Computed values

compound, system, functional, remark, result
clean Si(001)-2×1, "band of the Si-H stretch of SiH bonded to two Cl and Ge (one mode per cell) at the reacting site after the step SiH2Cl2(g) → SiHCl2* + H* (at the two atoms of one dimer (bare Ge and bare Ge)), 2.4 nm² cell", r2SCAN+rVV10, the product may have lower forms, mean bond distance of the stretching bonds 1.481 Å; Cartesian interatomic force constant along the bond 17.0 eV/Å²
β-Si3N4(0001) with 6.0 NH2 and 6.0 NH per nm², "band of the antisymmetric N-H stretch of weakly hydrogen-bonded NH2 bonded to Si (7 modes per cell) at the reacting site before the step N-H* + MoCl5 → N-MoCl4* + HCl, 1.5 nm² cell", rev-vdW-DF2, -, mean bond distance of the stretching bonds 1.021 Å
amorphous SiO₂ surface with 4.1 OH groups per nm², "band of the O-H stretch of hydrogen-bonded OH bonded to Si (the higher in wavenumber of 2 such; one mode per cell) at the reacting site before the step O-SiHCl2* + H2O → O-SiHCl(OH)* + HCl (earlier: SiHCl3 binds at O-H and loses Cl as HCl), 1.5 nm² per periodic cell", PBEsol, "one small patch, and a learned potential made the glass", mean bond distance of the stretching bonds 0.995 Å
"OH/4H-SiC(0001) (1 ML, Si on-top sites)", "band of the Si-C stretch of CH3 bonded to Si (mixed with the rock of CH3 bonded to Si; 2 modes per cell) at the reacting site after the step O-H* + SiMe3(NMe2) → O-SiMe3* + HNMe2, 1.0 nm² per periodic cell", PBEsol, an idealized termination; the product may have lower forms, mean bond distance of the stretching bonds 1.867 Å
"hydroxylated monoclinic HfO2(001), with 7.6 bridging OH per nm²", "band of the O-H stretch of OH bonded to two Hf (one mode per cell) at the reacting site after the step O-H* + HfCl4 → O-HfCl3* + HCl, 1.1 nm² cell", rev-vdW-DF2, the product may have lower forms, mean bond distance of the stretching bonds 0.971 Å
"hydroxylated bixbyite In2O3(111), with 3.4 bridging OH per nm²", "band of the O-H stretch of OH bonded to two In (one mode per cell) at the reacting site before the step O-H* + HfCl4 → O-HfCl3* + HCl, 1.8 nm² cell", PBEsol, -, mean bond distance of the stretching bonds 0.973 Å
"hydroxylated MgO(111), with 13.1 bridging OH per nm²", "band of the O-H stretch of hydrogen-bonded OH bonded to three Mg (2 modes per cell) at the reacting site after the step O-H* + MoO2Cl2 → O-MoO2Cl* + HCl, 0.9 nm² per periodic cell", r2SCAN+rVV10, the product may have lower forms, mean bond distance of the stretching bonds 0.962 Å; Cartesian interatomic force constant along the bond 49.0 eV/Å²; H···O hydrogen bond distance 2.09 Å
pristine Cu(111) slab, "band of the symmetric C-H stretch of CH3 bonded to C (one mode per cell) at the reacting site after the step EtSH → SEt* + H* (EtSH dissociates at a bond to H), 0.9 nm² per periodic cell", rev-vdW-DF2, the product may have lower forms, mean bond distance of the stretching bonds 1.104 Å
H/Ge(100)-(2×1) at 1 ML coverage (one H on each dimerized Ge), "band of the C-H stretch of CH2 bonded to C and N (mixed with the symmetric C-H stretch of CH3 bonded to N; antisymmetric C-H stretch of CH2 bonded to C and N; the lower in wavenumber of 2 such; one mode per cell) at the reacting site after the step Ge-H* + Hf(NEtMe)4 → Ge-Hf(NEtMe)3* + HNEtMe, 1.3 nm² per periodic cell", rev-vdW-DF2, the product may have lower forms, mean bond distance of the stretching bonds 1.111 Å
"NH₂/H-terminated AlN(101̄0) (one NH₂ on each surface Al, one H on each surface N)", "band of the symmetric N-H stretch of weakly hydrogen-bonded NH2 bonded to Al and Hf (one mode per cell) at the reacting site after the step N-H* + Hf(NMe2)4 → N-Hf(NMe2)3* + HNMe2, 0.9 nm² per periodic cell", r2SCAN+rVV10, the product may have lower forms, mean bond distance of the stretching bonds 1.021 Å; H···N hydrogen bond distance 2.26 Å
"GaN(0001), with H on three in four of the top Ga atoms", "band of the Ga-H stretch of GaH bonded to three N (9 modes per cell), 1.0 nm² cell", rev-vdW-DF2, the slab has an unscreened polarization field, mean bond distance of the stretching bonds 1.559 Å
diamond(111) with each topmost C atom bonded to one H atom, "band of the C-H stretch of CH bonded to three C (4 modes per cell) at the reacting site after the step C-H* + MoO2Cl2 → C-MoO2Cl* + HCl, 0.9 nm² per periodic cell", r2SCAN+rVV10, the product may have lower forms, mean bond distance of the stretching bonds 1.098 Å; Cartesian interatomic force constant along the bond 28.1 eV/Å²